DFT results

harmonic transition-state theory on rev-vdW-DF2 gives the reaction CH3N(C)CH2CNCH* + O* → CH3N(C)CH2CNC* + OH* on the Ni(111) surface (remark: this method missed its lab check on barriers) a log10 of the forward rate constant in s⁻¹ (200 °C, per site at unit coverages) of 1.1, a log10 of the forward rate constant in s⁻¹ (300 °C, per site at unit coverages) of 3.2, a log10 of the forward rate constant in s⁻¹ (400 °C, per site at unit coverages) of 4.8 and a log10 of the backward rate constant in s⁻¹ (300 °C, per site at unit coverages) of 3.2. RPBE + transition-state theory with r²SCAN vibrations gives Al2Lu [Fd-3m] (Lu excess of 0.2 at.%) (remark: the same calculation in r2SCAN missed its lab check on diffusion in compounds; a lower path may exist) a Arrhenius activation energy at 300 °C of the net-transport (not tracer) diffusivity of whole formula units of 1.71 eV, a log10 of the net-transport (not tracer) diffusivity of whole formula units in cm²/s at 100 °C of -27.1, a log10 of the net-transport (not tracer) diffusivity of whole formula units in cm²/s at 300 °C of -19.0 and a log10 of the net-transport (not tracer) diffusivity of whole formula units in cm²/s at 400 °C of -16.8. B2GP-PLYP-D3(BJ)//ωB97X-D3(BJ) predicts that the gas-phase electron-impact dissociative ionization HfH3Cl + e⁻ → Cl⁺ + HfH3 + 2e⁻ (remark: not checked against measurements) has a thermochemical threshold energy at 0 K of 18.52 eV. LAK + Landauer transport predicts that the Σ17 (223)[1-10] symmetric tilt grain boundary in fluorite NiSi2 (remark: the same calculation in r2SCAN missed its lab check on pure metals' clean boundaries; a lower structure may exist; may depend on the cell's size) has a specific resistance of 4.43 fΩ m², a mean electron reflection probability of 70.7 % and a Landauer conductance per area of 0.1597 ×10¹⁵ S/m². RPBE on rescaled r²SCAN geometries predicts that a suspended (111)-oriented film, 3.11 nm in thickness, of Ir (iridium) [Fm-3m] (14 monolayers, 300 K, transport along [10-1]) (remark: not checked against measurements) has a ballistic conductance per width (Fermi level shifted by -0.2 eV) of 70.1 G₀/nm, a ballistic conductance per width (Fermi level shifted by -0.1 eV) of 70.0 G₀/nm, a ballistic conductance per width (Fermi level shifted by +0.1 eV) of 69.8 G₀/nm and a ballistic conductance per width (Fermi level shifted by +0.2 eV) of 67.4 G₀/nm. HISS gives the V_N–V_Si pair in beta-trisilicon tetranitride (3-coordinate N site, mean N–Si bond length 1.73 Å, spin-only moments 3 μB (charge +2) and 2 μB (charge +1)) (remark: the same atoms are lower as another defect; the spin is unsure; such values missed their lab check) an emission width at 0 K (electron capture at charge +2) of 0.62 eV. DFT-HSE06 predicts that the point defect N_O in C-type yttrium sesquioxide (charge +2, spin 1/2, about C1 symmetry, nucleus: Y with 5 O at 2.20 to 2.27 Å and 1 N at 2.30 Å, 2.3 Å from the atom with the most spin) has a net spin on the atom (in its Voronoi cell) of -0.005 electrons, a net s spin on the atom (in its PAW sphere) of -0.001 electrons, a net p spin on the atom (in its PAW sphere) of -0.005 electrons, a net d spin on the atom (in its PAW sphere) of -0.008 electrons and a net f spin on the atom (in its PAW sphere) of 0.001 electrons. PBEsol on HSE06 geometries gives the Ge_Si–O_i pair in quartz (silicon(IV) oxide) [P3221] (charge +1, spin 1/2, about C1 symmetry, nucleus: O with 2 Si at 1.59 to 1.63 Å, 3.17 Å from the atom with the most spin) an isotropic ¹⁷O hyperfine coupling a of -7.10 MHz, an axial ¹⁷O hyperfine coupling b (A∥ = a + 2b) of -6.55 MHz, a quadrupole coupling eQVzz/h of ¹⁷O of -4.54 MHz and a net spin on the atom (in its Voronoi cell) of 0.038 electrons. PBEsol on r²SCAN+rVV10 geometries predicts that an M-phase (P21/c) Hf0.5Zr0.5O2 (011) film with 12 layers of metal ions and vacuum on both sides (plane-by-plane Hf/Zr ordering, uncovered surfaces) (remark: not checked against measurements) has a surface energy (mean of both faces) of 1.56 J/m², an energy relative to the bulk monoclinic (P21/c) phase of 304.8 meV per cation and a magnitude of the difference between its faces' vacuum levels of 0.02 eV. scalar-relativistic r²SCAN gives an isolated system of one neutral argon atom and one neutral antimony atom (lowest-energy electronic solution found, vs. two non-interacting atoms) (remark: not checked against measurements) an interaction energy (3.25 Å apart) of 0.152 eV, an interaction energy (3.5 Å apart) of 0.061 eV and an interaction energy (3.75 Å apart) of 0.020 eV. RPBE//r²SCAN+rVV10 predicts that the removal of one surface atom as RuCl(g) on Ru(0001) slab, initially bare, with Cl surface coverage of 11.9 atoms per square nanometre (lateral cell area of 0.76 nm²) (remark: not checked against measurements; an upper bound) has a removal energy (at the easiest site found, with any ligands taken from the surface) of 5.11 eV. B3LYP-D4/C-PCM with 12 explicit outer waters predicts that [OsO4(OH)2]2- in aqueous media (six-coordinate octahedral, total spin 0) has a mean bond length from Os to oxo of 1.755 Å, a mean bond length from Os to hydroxide of 2.146 Å, a mean number of hydrogen bonds donated to the outer waters of 0.0 and a mean number of hydrogen bonds accepted from the outer waters of 7.7.